Task: estimate the r2SCAN, from the optical spectrum result for Y4AuGa12 in Im-3m.
Answer: ω_p,intra 4.08 eV

Task: estimate the r2SCAN, from the optical spectrum result for Sr3Ge2N2 in P21/m.
Answer: ω_p,intra 2.29 eV

Q: What does r2SCAN, from the optical spectrum give for Zr3Te2 in I4/mmm?
A: The ω_p,intra is 3.00 eV.

Q: What does r2SCAN, from the optical spectrum give for orthorhombic WP?
A: The ω_p,intra is 3.65 eV.

Task: estimate the r2SCAN, from the optical spectrum result for D019 Fe3Ge in P6_3/mmc.
Answer: ω_p,intra 4.96 eV

Q: What does r2SCAN+rVV10, from the optical spectrum give for Ge4SbTe5 in Immm?
A: The ω_p,intra is 4.37 eV.

Task: estimate the r2SCAN+rVV10, from the optical spectrum result for Mo13Ti3 in Amm2.
Answer: ω_p,intra 6.16 eV

Task: estimate the r2SCAN, from the optical spectrum result for V5C2 in C2/c.
Answer: ω_p,intra 2.14 eV

Task: estimate the r2SCAN, from the optical spectrum result for Heusler InPd2Sc in Fm-3m.
Answer: ω_p,intra 5.90 eV

Q: What does r2SCAN+rVV10, from the optical spectrum give for HfGe2 in Cmcm?
A: The ω_p,intra is 3.89 eV.

Q: What does r2SCAN, from the optical spectrum give for Tc4PrSi2 in Cmmm?
A: The ω_p,intra is 3.66 eV.

Q: What does r2SCAN, from the optical spectrum give for CoMo4Zr9 in P6_3/mmc?
A: The ω_p,intra is 2.01 eV.